Calculated properties

Q: What does r2SCAN on r2SCAN+rVV10 geometries give for the reaction Si-N + CH3OH → Si-OCH3 + H-N of one molecule with one Si-N bond in amorphous SiOCN with 11 at.% H (Si₄₀O₄₀N₁₈C₁₀H₁₄ model) (one site chosen for a low TS energy: bond length 1.72 Å, Si under attack bound to 1 O and 3 N, departing N bound to 1 H and 2 Si at 116° and 116° from the bond) (remark: barely checked against measurements; the glass is a bond-switching model; probably about 0.2 eV too low, to judge by coupled cluster on molecules; the attacked bond doesn't fully break)?
A: The ΔE‡ (relative to the separated gas molecule and glass) is 0.43 eV and the barrier height from the molecule's lowest-energy configuration adjacent to the bond is 1.05 eV.

Q: What does rev-vdW-DF2//r2SCAN+rVV10 give for the reaction O-H* + Hf(NEtMe)4 → O-Hf(NEtMe)3* + HNEtMe (first ligand exchange) on hydroxylated monoclinic HfO2(-111), with 2.3 terminal OH, 2.3 bridging OH and 2.3 H2O per nm² (1.31 nm² cell) (remark: r2SCAN+rVV10 missed its lab check on barriers)?
A: The transition-state energy relative to the separated reactants is -1.14 eV and the reverse activation energy relative to the adsorbed products is 0.21 eV.